Computed values

1. a rearranged form of amorphous Al2O3 with OH, after replacing 1.8 OH per nm² by Cl, 1.11 nm² cell: RPBE//r²SCAN+rVV10 (remark: a rebuilt layer, which a real surface needn't reach; one patch of a glass that a learned potential made) shift of the vacuum level from the unmodified surface (against the potential deep in the slab) 1.40 eV
2. hydroxylated α-cristobalite SiO2(101) with 4.9 single silanols per nm², reaction O-Zr(NMe2)3* + H2O + H2O → O-Zr(NMe2)2(OH)* + HNMe2 + H2O (co-reactant's ligand exchange; following O-H* + Zr(NMe2)4 → O-Zr(NMe2)3* + HNMe2; the grafted Zr is bonded to one O and one OH of the surface), 1.63 nm² cell: r²SCAN+rVV10 length of the new Zr-O bond in the product 1.99 Å
3. copper (Fm-3m), Si solute atom at the (100) surface, unreconstructed, with the step along [011], on the vicinal (9 -1 1) surface with terraces 11.4 Å wide, one Si per 7.6 Å of step, relative to Si in place of a top-layer Cu atom in the terrace's middle: DFT-PBEsol (remark: not checked against measurements) site energy (in place of a step-edge Cu atom) -0.12 eV, site energy (in place of a top-layer Cu atom at the step's foot) 0.01 eV, site energy (attached to the step as an adatom, with the extra Cu atom at the bulk's energy) 0.26 eV, site energy (as an adatom on the terrace, with the extra Cu atom at the bulk's energy) 0.64 eV
4. surface reaction PtF3* → PtF2* + F* on the Si-terminated PtSi(011) surface (axes b < a < c): RPBE//rev-vdW-DF2 (remark: the top lies below the separated reactants or products) activation barrier from the adsorbed reactant -0.02 eV
5. a-InGaZnO (In:Ga:Zn = 2:1:3), O atom (neighbours Ga at 1.86 Å (which has 4 O), Ga at 1.86 Å (4 O), In at 2.11 Å (4 O); 3.76 Å from the defect) at an O vacancy holding one H (charge 0; as H on metal; the missing O was bonded to 3 In and 1 Zn; nearest metals In at 2.0 Å, In at 2.1 Å, Zn at 2.4 Å, Zn at 3.2 Å and Zn at 3.2 Å): LAK on r²SCAN geometries (remark: not checked against measurements; a learned potential made the glass; it may ionize in a larger cell; this form is never the stable one in HSE06) isotropic ¹⁷O hyperfine coupling -79.0 MHz, principal ¹⁷O hyperfine value (smallest in size) -69.0 MHz, principal ¹⁷O hyperfine value (middle in size) -69.0 MHz, principal ¹⁷O hyperfine value (largest in size) -97.0 MHz
6. amorphous Ga2O3 (a-Ga2O3), Ga atom (bonded to 4 O; 3.96 Å from the defect) at an O vacancy (charge 0; the missing O was bonded to 3 Ga; nearest metals Ga at 1.3 Å, Ga at 1.7 Å, Ga at 2.4 Å, Ga at 3.3 Å and Ga at 3.7 Å): LAK on r²SCAN geometries (remark: such values missed their lab check; a learned potential made the glass) quadrupole coupling C_Q of ⁷¹Ga 22.8 MHz
7. polar orthorhombic (Pca21) HfO2 with Nd on 12.5% of the cation sites and compensating vacancies on 3.12% of the O sites, stress-free, one quasi-random Hf28Nd4O62 cell: r²SCAN+rVV10 (remark: not checked against measurements; the polar phase is strongly distorted) Hill bulk modulus 204 GPa, Hill shear modulus 93 GPa
8. reaction RuO4* → RuO3* + O* on Al-terminated RuAl(100) precovered with 2.8 CH3 per nm², 1.07 nm² cell: optB88-vdW//rev-vdW-DF2 (remark: the same calculation in rev-vdW-DF2 missed its lab check on clean surfaces' barriers; the surface itself rearranges; the barrier may be too high, as the path starts above the reactants' lowest state) activation barrier from the adsorbed reactant 1.07 eV